film of AlInN₂(100) (Pmc2₁) [wurtzite (11-20)] on CoAsS(010) (Pca2₁)
functional: r2SCAN+rVV10
work of separation: 2.45 J m-2
smallest cross-interface atomic separation: 2.12 angstrom
interface dipole potential step ΔV: -0.18 eV

B₂O₃(011̄1)–Ru(0001) interface
functional: r2SCAN+rVV10
interfacial distance: 2.05 angstrom

crystalline Pd/a-HfO₂
functional: r2SCAN with HSE06 band edges
remark: a learned potential made the glass; doubtful
Schottky barrier Φ_p: 2.894 eV

AgSbO₃/La₀.₅Y₀.₅Al₀.₅Sc₀.₅O₃ interface, strained to La₀.₅Y₀.₅Al₀.₅Sc₀.₅O₃ (001)
functional: a dielectric-dependent hybrid with spin–orbit coupling
remark: this method failed a lab check: barrier for electrons
conduction band lineup (La₀.₅Y₀.₅Al₀.₅Sc₀.₅O₃ measured from AgSbO₃): 4.863 eV

Ga₀.₆₈₇₅In₀.₃₁₂₅P/Ga₀.₈₁₂₅Al₀.₁₈₇₅As interface, strained to GaAs (001)
functional: HSE06 with spin–orbit coupling
conduction band lineup (Ga0.8125Al0.1875As measured from Ga0.6875In0.3125P): -0.132 eV
valence band lineup (Ga0.6875In0.3125P measured from Ga0.8125Al0.1875As): -0.294 eV
theoretical band gap of Ga0.6875In0.3125P: 1.960 eV
theoretical band gap of Ga0.8125Al0.1875As: 1.534 eV

TaPd₂ in contact with ZnO(101̄0)
functional: r2SCAN with HSE06 band edges
remark: this method failed its lab check
Schottky barrier Φ_n: -0.08 eV
Schottky barrier Φ_p: 2.58 eV

crystalline W₃Os/a-HfO₂, with 4.5 interfacial O atoms per nm²
functional: r2SCAN
remark: a learned potential made the glass; this method failed its lab check
EWF: 4.570 eV

F-43m AlAs(110) on F-43m CdS(110)
functional: r2SCAN+rVV10 with HSE06 band edges
valence band lineup (AlAs measured from CdS): 0.92 eV

KNbO₃/Pb₀.₅Sr₀.₅TiO₃ interface, strained to KTaO₃ (001)
functional: a dielectric-dependent hybrid with spin–orbit coupling
valence band lineup (KNbO3 measured from Pb0.5Sr0.5TiO3): -0.869 eV
theoretical band gap of KNbO₃: 2.902 eV
theoretical band gap of Pb0.5Sr0.5TiO3: 2.618 eV

film of Ag(100) (Fm3̄m) on SnO₂(110) (P4₂/mnm)
functional: r2SCAN+rVV10
smallest cross-interface atomic separation: 2.15 angstrom
interface dipole potential step ΔV: -1.73 eV

I4/mmm WSi2(101) on Fddd SrN6(011)
functional: r2SCAN+rVV10 with HSE06 band edges
remark: this method failed a lab check: a barrier's change between two metals on one substrate
Schottky barrier Φ_n: 1.59 eV
Schottky barrier Φ_p: 3.33 eV

P63/mmc InSe(0001) on Fm-3m HfO2(111)
functional: r2SCAN+rVV10
work of separation: 0.27 J m-2
smallest cross-interface atomic separation: 3.22 angstrom
interface dipole potential step ΔV: -0.08 eV

largely disordered Mo3Sr on amorphous HfO2 with 4.5 O/nm² between them
functional: r2SCAN with HSE06 band edges
remark: a learned potential made the glass; doubtful
Schottky barrier Φ_p: 4.34 eV

Cmc21 Si2N2O(110) on Fm-3m Cu(100)
functional: r2SCAN+rVV10
remark: this method missed its lab check
ion-clamped dielectric constant of the film perpendicular to its plane: 3.20

β-Ga₁.₇₅Al₀.₂₅O₃/β-Al₁.₂₅In₀.₅Ga₀.₂₅O₃ interface, strained to β-Ga₂O₃ (010)
functional: a dielectric-dependent hybrid with spin–orbit coupling
remark: this method failed a lab check: barrier for holes
valence band lineup (β-Ga1.75Al0.25O3 measured from β-Al1.25In0.5Ga0.25O3): 0.166 eV

BeO(112̄0)–Ag(001) interface
functional: r2SCAN+rVV10 with HSE06 band edges
Schottky barrier Φ_n: 4.79 eV

film of BiPO₄(0001) (P3₁21) on InN(0001)A (P6₃mc)
functional: r2SCAN+rVV10
work of separation: 1.68 J m-2
smallest cross-interface atomic separation: 2.13 angstrom

BaTiO₃(112̄0) (R3m)/InGaSb₂(100) (P4̄m2) [zincblende (110)] heterointerface
functional: r2SCAN+rVV10 with HSE06 band edges
valence band lineup (BaTiO₃ measured from InGaSb₂): -2.86 eV
conduction band lineup (BaTiO₃ measured from InGaSb₂): 0.69 eV

Al₆Ge₅(101̄1) (R3̄c)/CaPtF₆(011̄2) (R3̄) heterointerface
functional: r2SCAN+rVV10 with HSE06 band edges
valence band lineup (Al₆Ge₅ measured from CaPtF₆): 3.63 eV
conduction band lineup (Al₆Ge₅ measured from CaPtF₆): -0.21 eV

amorphous Zn0.7Y0.3O0.7N0.3 on 4H-SiC
functional: r2SCAN with hybrid band edges
remark: a learned potential made the glass; this method failed a lab check: barrier for electrons
electron barrier height: -1.468 eV

film of Pb(111) (Fm3̄m) on CoSn(0001) (P6/mmm)
functional: r2SCAN+rVV10
work of separation: 2.01 J m-2
smallest cross-interface atomic separation: 2.54 angstrom
work function difference (Pb minus CoSn): -0.99 eV

P63/mmc AuSn(0001) on P-3m1 Ge2Sb2Te5(0001)
functional: r2SCAN+rVV10
remark: this method failed a lab check: work of separation
work of separation: 1.12 J m-2

film of NdSe(100) (Fm3̄m) on InGaAs₂(001) (P4̄m2) [zincblende (100)]
functional: r2SCAN+rVV10
smallest cross-interface atomic separation: 2.82 angstrom
interface dipole potential step ΔV: -1.17 eV

Al₀.₈₇₅Ga₀.₁₂₅As₀.₉₃₇₅P₀.₀₆₂₅/GaAs interface, strained to GaAs (001)
functional: HSE06 with spin–orbit coupling
conduction band lineup (GaAs measured from Al₀.₈₇₅Ga₀.₁₂₅As₀.₉₃₇₅P₀.₀₆₂₅): -0.132 eV
valence band lineup (Al₀.₈₇₅Ga₀.₁₂₅As₀.₉₃₇₅P₀.₀₆₂₅ measured from GaAs): -0.546 eV
theoretical band gap of Al₀.₈₇₅Ga₀.₁₂₅As₀.₉₃₇₅P₀.₀₆₂₅: 1.982 eV
theoretical band gap of GaAs: 1.304 eV

Hg0.1875Zn0.6875Cd0.125Se/Cd0.125Mg0.875S on ZnSe0.9375Te0.0625(001)
functional: HSE06 with spin–orbit coupling
conduction band lineup (Cd₀.₁₂₅Mg₀.₈₇₅S measured from Hg₀.₁₈₇₅Zn₀.₆₈₇₅Cd₀.₁₂₅Se): 0.945 eV
valence band lineup (Hg₀.₁₈₇₅Zn₀.₆₈₇₅Cd₀.₁₂₅Se measured from Cd₀.₁₂₅Mg₀.₈₇₅S): 1.595 eV
theoretical band gap of Hg₀.₁₈₇₅Zn₀.₆₈₇₅Cd₀.₁₂₅Se: 1.515 eV
theoretical band gap of Cd₀.₁₂₅Mg₀.₈₇₅S: 4.055 eV

crystalline HfW/a-HfO₂, with 7 interfacial O atoms per nm²
functional: r2SCAN
remark: a learned potential made the glass; this method failed its lab check
EWF: 3.789 eV

Mo₃Ru/a-ZrO₂
functional: r2SCAN
remark: a learned potential made the glass; this method failed a lab check: effective work function on HfO₂
EWF: 4.109 eV

WC on AlGaN2(000-1)
functional: r2SCAN
interfacial energy per unit area (γ_int): 2.82 J m-2

Hf2Ga on InP(001)
functional: r2SCAN with HSE06 band edges
remark: this method failed its lab check
Schottky barrier Φ_n: 0.31 eV
Schottky barrier Φ_p: 1.03 eV

PtGe₂ in contact with AlN(0001)
functional: r2SCAN
interfacial energy per unit area (γ_int): 1.64 J m-2

Ca-terminated CaZrO₃(010)–Ta(110) interface
functional: r2SCAN+rVV10
interfacial distance: 2.35 angstrom

Ima2 Ca2Al2O5(110) on P-1 Mg2V2O7(001)
functional: r2SCAN+rVV10 with HSE06 band edges
valence band lineup (Ca₂Al₂O₅ measured from Mg₂V₂O₇): 2.47 eV
conduction band lineup (Ca₂Al₂O₅ measured from Mg₂V₂O₇): 3.54 eV